DFT results

With r²SCANh, we obtain for Mg2P2Zn (No. 156) a volume of 18 Å³ per atom. With r2SCAN meta-GGA, we obtain for NiZn2 (No. 65) a share of the positive part of the expansion at 300 K that modes with a negative Grüneisen parameter cancel, by r2SCAN of 0.00 % and a mean linear thermal expansion at 300 K in the full quasi-harmonic approximation by r2SCAN of 18.2 10⁻⁶/K. Calculations on CaSb2O4 (P42/mbc) with r2SCAN meta-GGA yield a bulk modulus of 40 GPa. Calculations on Ca4ZnSi7 (Fmm2) with anisotropic Eliashberg theory in r²SCAN yield a superconducting temperature by anisotropic Eliashberg theory in r2SCAN, with any correction for spin-orbit coupling of 9.0 K. Calculations on Hf3OZr (No. 156) with GGA-PBEsol yield a bulk modulus of 132 GPa. With r2SCAN meta-GGA, we obtain for the (30-1) surface of Zn3Be2S5 (C2) an ionization potential of 6.5 eV. Calculations on LaTe2Tl (No. 166) (temperature: 300) with Boltzmann equation in PET-MAD, on a structure that the potential relaxed and DFT didn't yield a share of the lattice thermal conductivity that is tunnelling between modes at 300 K by the Boltzmann equation in a learned potential of 11.30 %, a share of the heat-carrying phonons' scattering that is by four-phonon collisions at 300 K by the Boltzmann equation in a learned potential of 23.6 %, a free path beyond which half of the heat is carried at 300 K by the Boltzmann equation in a learned potential of 5.3 nm, a lattice thermal conductivity along a at 300 K by the Boltzmann equation in a learned potential of 0.61 W/(m K), a lattice thermal conductivity along b at 300 K by the Boltzmann equation in a learned potential of 0.61 W/(m K) and a lattice thermal conductivity along c at 300 K by the Boltzmann equation in a learned potential of 0.33 W/(m K). With r2SCAN meta-GGA, we obtain for Ca5Sm2Rh (R-3m) a formation energy of -0.2 eV per atom. With r2SCAN meta-GGA, we obtain for As3Ca3Y2 (No. 193) a volume of 25 Å³ per atom. Calculations on a (20-23)-oriented NPW2 surface (No. 187) with r2SCAN meta-GGA yield a surface energy of 1.7 J/m². Calculations on ThHfZr4Ge2O16 (P2) (temperature: 300) with HSE06 hybrid DFT yield a lattice thermal conductivity along c at 300 K by the Boltzmann equation in HSE06 of 1.58 W/(m K). Calculations on B2O4Sr (No. 167) with r²SCAN+rVV10 yield a lowest optical vibration at Γ of 44 cm⁻¹ and a highest vibration at Γ, with the longitudinal shift of 1547 cm⁻¹. Calculations on a (10-10)-oriented H3NdO3 surface (No. 176) with r²SCAN+rVV10 (remark: 4f levels left out) yield an ionization potential of 6.0 eV. Calculations on a (110)-oriented CaLuO6PbTa surface (No. 4) with r2SCAN meta-GGA yield a surface energy of 1.0 J/m². With r²SCAN with independent particles and G0W0's gap, where absorption reaches 1 per μm, we obtain for Br3O3Ta2 (No. 47) (gap: G0W0, wavelength: 589, thickness: 500) (remark: by direct transitions alone, 0.12 eV above the indirect gap) a photon energy at which absorption reaches 1 per μm of 2.45 eV. Calculations on MoP2SSi (No. 156) with r²SCAN+rVV10 yield a volume of 18 Å³ per atom. With r²SCAN+U, we obtain for F5SrV (No. 14) a computed least direct gap of 1.82 eV. With r2SCAN meta-GGA, we obtain for Ag5CrGa5Mn4Te15 (No. 8) (temperature: 300) (remark: without scattering by electrons or spins) a lattice thermal conductivity in its best direction at 300 K by the Boltzmann equation in r2SCAN of 1.30 W/(m K), a mean lattice thermal conductivity with one isotope of each element at 300 K by the Boltzmann equation in r2SCAN of 1.27 W/(m K), a lattice thermal conductivity along a at 300 K by the Boltzmann equation in r2SCAN of 1.29 W/(m K), a lattice thermal conductivity along b at 300 K by the Boltzmann equation in r2SCAN of 1.22 W/(m K) and a lattice thermal conductivity along c at 300 K by the Boltzmann equation in r2SCAN of 1.27 W/(m K). With r²SCAN+rVV10, we obtain for a (110)-oriented As2Mg2Zn surface (No. 43) a surface energy of 0.8 J/m². Calculations on LaLiMg2 (No. 129) with r2SCAN meta-GGA yield a net magnetic moment of 0.0 μB per atom. With HSE06 hybrid DFT, we obtain for Be2Ga4O14SiSn2 (No. 1) a density of 5.94 g/cm³ and an energy above competing phases of 35 meV/atom. With r2SCAN meta-GGA, we obtain for the (100) surface of ZrNb9 (P4/m) a work function of 3.8 eV. Calculations on BaS7 (No. 5) with r2SCAN meta-GGA yield a bulk modulus of 14 GPa. With r²SCAN+U, we obtain for CuO2Rh (No. 156) a computed least direct gap of 1.06 eV. With GGA-PBEsol, we obtain for N2ScZr (No. 123) a net magnetic moment of 0.0 μB per atom. With r²SCAN+rVV10, we obtain for ordered InSb0.25As0.75 (No. 215) a bulk modulus of 56 GPa. Calculations on Zr2GaC (P63/mmc) with r2SCAN meta-GGA yield a spin polarisation of the current, negative for the minority spin of 0.00 %, a lowest plasma frequency of any direction of 1.85 eV, a highest plasma frequency of any direction of 4.62 eV, a resistivity times mean free path of 19.1 10⁻¹⁶ Ω m², a resistivity times mean free path, along the best axis of 14.1 10⁻¹⁶ Ω m² and a resistivity times mean free path, along the worst axis of 65.3 10⁻¹⁶ Ω m². With G0W0@r²SCAN, with spin-orbit coupling where it matters, at 300 K, we obtain for Ca2GeTeO7 (Imma) (start: r²SCAN, carriers: holes) a density-of-states mass of the holes by G0W0 of 3.17 mₑ. Calculations on AsInS4 (No. 82) with r2SCAN meta-GGA yield a volume of 26 Å³ per atom. Calculations on a (100)-oriented Ag2S3Si surface (No. 36) with r²SCAN+rVV10 yield an ionization potential of 6.0 eV. Calculations on BiMgRh (No. 139) with r²SCAN+rVV10 yield a largest atomic moment of 0.40 μB, a magnetisation of 0.00 T, a size of the spin polarisation at Fermi level of 0.00 % and a lead of parallel spins over the best other order of -10 meV per magnetic atom. Calculations on ScSe2Tl (No. 194) (temperature: 900, bands: hse06, carriers: electrons, doping: 19) with strained cells' levels (r²SCAN, without spin-orbit coupling) yield an electrons' deformation potential of 2.0 eV.